First-principles data

Y2Cu2Ga3 (Cmcm) by DFT (r2SCAN) → main component V_zz of the EFG tensor at Cu -2.78 ×10²¹ V/m², Cu quadrupolar asymmetry parameter η_Q 0.13, size of the Cu NMR quadrupolar coupling C_Q 14.8 MHz, highest Cu NQR frequency 7.43 MHz
Ho₃Ir₂Ge₃ (Cmcm) by DFT (r2SCAN) → unscreened Drude plasma energy 3.07 eV, lowest principal unscreened plasma frequency 2.39 eV, energy of the lowest plasmon mode 16.87 eV, solar-weighted absorptance of an optically thick sample 50 %, visible transmittance T_vis at a film thickness of 10 nm 35 %, bandwidth of hyperbolic dispersion 0.00 eV
Ag₂IrBr₄F₂ (C2/m) by r2SCAN+rVV10 → nearest-neighbour bond length d(Ir–F) 1.94 Å, nearest-neighbour bond length d(Ir–Br) 2.46 Å, nearest-neighbour bond length d(Ag–F) 2.64 Å
NiFeCrO₄ spinel (P4₁22) by hybrid DFT (HSE06) → calculated VBM–CBM gap 3.25 eV
Ca2Pt7AlP3 (I-4m2) by DFT (r2SCAN) → average interband ε₂ between 800 and 2500 nm 32
RbPaO2S (P4mm) by DFT (r2SCAN) → atomic volume 20.6 A^3/atom
Ni₃Al₂B₂ (Cmmm) by DFT (r2SCAN) → unscreened Drude plasma energy 4.98 eV, lowest principal unscreened plasma frequency 4.50 eV, energy of the lowest plasmon mode 21.23 eV, solar-weighted absorptance of an optically thick sample 47 %, visible transmittance T_vis at a film thickness of 10 nm 33 %, bandwidth of hyperbolic dispersion 0.00 eV
Ba2Pd(PO4)2 (C2/m) by DFT (r2SCAN) → m_e* (DOS) 11 m₀, effective conduction band density of states (300 K) 8.8e+20 per cm³, ΔE to next CB 3.31 eV, hole mass 4.7 m₀, valence-band density-of-states effective mass 11 m₀, effective density of states in the valence band at 300 K 9.6e+20 per cm³
ZnGeAsP (R3m) by DFT (r2SCAN) → nearest-neighbour bond length d(Ge–P) 2.27 Å, nearest-neighbour bond length d(Zn–P) 2.32 Å, nearest-neighbour bond length d(Ge–As) 2.50 Å
stannous sulfate (SnSO₄) (Pnma) by r2SCAN+rVV10 → 2p orbital population per O atom (occupied states) 4.9, centroid of the occupied O 2p PDOS (E_VBM = 0) -3.71 eV
Zr₆AlS₂ (Pnnm) by DFT (r2SCAN) → maximum ρλ over the transport axes 69.0 ×10⁻¹⁶ Ω m²
Ba8Rh3Au2 (C2/m) by DFT (r2SCAN) → number of electrons per f.u. not assigned to any atom 0.08
LaCu11Al (C2/m) by DFT (r2SCAN) → imaginary dielectric function ε_2 (interband only) at 3 eV 12, imaginary dielectric function ε_2 (interband only) at 5 eV 5.6
La2Mn2Se5 (Ima2) by r2SCAN+rVV10 → 5d orbital population per La atom (occupied states) 1.7, 4f orbital population per La atom (occupied states) 0.2, centroid of the occupied La 4f PDOS (E_VBM = 0) -2.28 eV, 3d orbital population per Mn atom (occupied states) 5.3, centroid of the occupied Mn 3d PDOS (E_VBM = 0) -3.25 eV, 4p orbital population per Se atom (occupied states) 4.8
HfNiPdZn (F4̄3m) by DFT (r2SCAN) → shear modulus G 37.2 GPa, elastic modulus 104 GPa, Poisson ratio (ν) 0.40, D_calc 11.4 g cm⁻³, bulk modulus of elasticity 166 GPa, universal anisotropy index (5G_V/G_R + K_V/K_R − 6) 1.7
Mn₃SbO₈ (P6₃mc) by r2SCAN+U → size of the Sb NMR quadrupolar coupling C_Q 65.1 MHz, highest Sb NQR frequency 19.5 MHz